DFT results

Formula; Space group; Theory; E_form [eV per atom]; observed
Ba2NbVS6; C2/m, #12; DFT-r2SCAN; -1.7; -
YPb2; Cmcm, #63; DFT-r2SCAN; -0.5; YPb2 (phase not stated): formation enthalpy = -111.7 kJ/mol (direct isoperibol calorimetry)
MnGaIBr4; P-1, #2; r2SCAN+U+rVV10; -1.0; -
CdNp2F11; Ibam; r2SCAN+U; -3.4; -
C16H13NO5; P-1; r2SCAN+rVV10; -0.2; -
TlSn2VCl8; P-1; r2SCAN+U+rVV10; -1.3; -
BiSbTe3; P21/m, #11; r2SCAN+rVV10; -0.2; -
Ra4Cu2Sc2O9; Fmmm, #69; r2SCAN+U; -2.7; -
NaTlTcBr6; P-31c, #163; r2SCAN+rVV10; -0.9; -
Ba2YbWO6; P-1; r2SCAN+U; -3.1; -
thallous telluride (Tl2Te); C2/c, #15; r2SCAN+rVV10; -0.3; formation enthalpy = -92 kJ/mol (298 K)
C10H11Cl4GaN2; Cmc21, #36; r2SCAN+rVV10; -0.3; -
NaNi2CoF8; Cmmm; r2SCAN+U; -2.4; -
Cs2MoCl4F2; C2/m, #12; r2SCAN+U+rVV10; -2.2; -
Sr5Al2Bi6; Pbam; r2SCAN+rVV10; -0.8; -
Sr3Al4Sn2; P-62m, #189; DFT-r2SCAN; -0.4; -
Ti2V2Mo3; C2/m, #12; DFT-r2SCAN; -0.1; -
Ca2LaAu; Pnma; DFT-r2SCAN; -0.4; -
KEuMnO3; Cmcm, #63; r2SCAN+U; -2.3; -
LiPdBr6; C2/m, #12; r2SCAN+rVV10; -0.5; -
Mg3Cu13; P4mm; DFT-r2SCAN; 0.0; -
PbIn2Br2Cl2; C2/m; r2SCAN+rVV10; -1.0; -
TaV2C; Cmcm, #63; DFT-r2SCAN; -0.4; -
Tl3VBr7; C2; r2SCAN+U+rVV10; -0.9; -